{"compound": "Ta2Mo2S7Se", "space_group": "P3m1, trigonal", "method": "optB86b-vdW", "remark": "doubtful: it includes the strain energy of another functional's geometry", "energy of formation [eV per atom]": -0.92}
{"compound": "InGa2Al3As6", "space_group": "Pmm2", "method": "MS-PBEl", "energy of formation [eV per atom]": -0.42}
{"compound": "lanthanum yttrium oxide (La5YO9)", "space_group": "P3m1, trigonal", "method": "PBEsol", "energy of formation [eV per atom]": -3.47}
{"compound": "MgScAu2", "space_group": "P63/mmc", "method": "PET-MAD-S 1.6 (machine-learned potential)", "energy of formation [eV per atom]": -0.72}
{"compound": "Ta2TiMoP4", "space_group": "Pmm2", "method": "MACE-MPA-0 (machine-learned potential)", "energy of formation [eV per atom]": -0.86}
{"compound": "cesium rubidium sulfide (CsRbS)", "space_group": "P4_2/mmc, tetragonal", "method": "PBEsol", "energy of formation [eV per atom]": -1.05}
{"compound": "TiCo4Ga", "space_group": "F-43m", "method": "mBEEF", "remark": "doubtful", "energy of formation [eV per atom]": -0.28}
{"compound": "potassium indium bismuth iodide (K2InBiI6)", "space_group": "R3, rhombohedral", "method": "HSE06", "energy of formation [eV per atom]": -1.04}
{"compound": "tungsten nitride (W3N2)", "space_group": "R-3c, rhombohedral", "method": "rSCAN", "energy of formation [eV per atom]": -0.07}
{"compound": "MgThI6", "space_group": "P-31m", "method": "r2SCAN+rVV10", "remark": "doubtful: it includes the strain energy of another functional's geometry", "energy of formation [eV per atom]": -1.59}
{"compound": "Sc-Zn compound Sc2Zn", "space_group": "Cmcm, orthorhombic", "method": "vdW-DF-cx", "energy of formation [eV per atom]": -0.28}
{"compound": "copper indium gallium sulfide (Cu2InGaS4)", "space_group": "I-4, tetragonal", "method": "SCAN", "remark": "doubtful: it includes the strain energy of another functional's geometry", "energy of formation [eV per atom]": -0.67}
{"compound": "Ge2BiSbSe6", "space_group": "R3, rhombohedral", "method": "HSE06+D3(BJ)", "energy of formation [eV per atom]": -0.32}
{"compound": "LaScGeO5", "space_group": "C2/c, monoclinic", "method": "r2SCAN+D3(BJ)-ATM", "remark": "doubtful: it includes the strain energy of another functional's geometry", "energy of formation [eV per atom]": -3.16}
{"compound": "magnesium cadmium mercury telluride (Mg2CdHgTe4)", "space_group": "Pm, monoclinic", "method": "PBEsol", "energy of formation [eV per atom]": -0.49}
{"compound": "strontium calcium gold arsenide (SrCaAuAs)", "space_group": "F-43m, cubic", "method": "PBEsol", "energy of formation [eV per atom]": -0.94}
{"compound": "scheelite strontium tungsten oxide", "method": "LDA", "energy of formation [eV per atom]": -2.96, "experimental value": "formation enthalpy -398.3 kcal/mol (298 K)"}
{"compound": "Y4Ga2N", "space_group": "I4/mmm", "method": "PBEsol", "energy of formation [eV per atom]": -0.88}
{"compound": "Sc-Rh-Pt compound Sc3Rh2Pt", "space_group": "P4/mmm, tetragonal", "method": "SOGGA11", "energy of formation [eV per atom]": -1.07}
{"compound": "Cu2Ga2SeSTe2", "space_group": "C2", "method": "AM05", "energy of formation [eV per atom]": -0.34}
{"compound": "Na2Pb2S3", "space_group": "C2/m", "method": "optB88-vdW", "remark": "doubtful: it includes the strain energy of another functional's geometry", "energy of formation [eV per atom]": -0.90}
{"compound": "Mg2Zn3S5", "space_group": "R3m", "method": "MACE-MPA-0 (machine-learned potential)", "energy of formation [eV per atom]": -1.04}
{"compound": "indium aluminum arsenide (In4AlAs5)", "space_group": "R3m, rhombohedral", "method": "r2SCAN+rVV10+SOC", "energy of formation [eV per atom]": -0.39}
{"compound": "antimony(III) selenide", "space_group": "R-3c, rhombohedral", "method": "PET-MAD-S 1.6 (machine-learned potential)", "energy of formation [eV per atom]": -0.20, "experimental value": "Sb2Se3 (Pnma): formation enthalpy -0.265 eV/atom (298 K, high-temperature calorimetry)"}
{"compound": "Na2Fe2OSe2", "space_group": "I4/mmm, tetragonal", "method": "PBEsol", "energy of formation [eV per atom]": -0.75}
{"compound": "Ba2Al2Se5", "space_group": "P-3m1", "method": "r2SCAN+D3(BJ)", "energy of formation [eV per atom]": -1.47}
{"compound": "Ga2Al2TeSe5", "space_group": "P1, triclinic", "method": "PBEsol", "energy of formation [eV per atom]": -0.62}
{"compound": "Fr2NbOF5", "space_group": "I4mm", "method": "BLYP", "remark": "doubtful: it includes the strain energy of another functional's geometry", "energy of formation [eV per atom]": -3.09}
{"compound": "Zn2PbO4", "space_group": "Fd-3m", "method": "MS2", "remark": "doubtful: it includes the strain energy of another functional's geometry", "energy of formation [eV per atom]": -1.22}
{"compound": "GeSiO4", "space_group": "Cmmm, orthorhombic", "method": "N12", "energy of formation [eV per atom]": -2.21}
{"compound": "rubidium potassium gold phosphide (RbKAuP)", "space_group": "P2_1/m, monoclinic", "method": "PET-OMat-S (machine-learned potential)", "energy of formation [eV per atom]": -0.49}
{"compound": "SrPtP", "space_group": "P63/mmc", "method": "PBEsol", "energy of formation [eV per atom]": -1.12}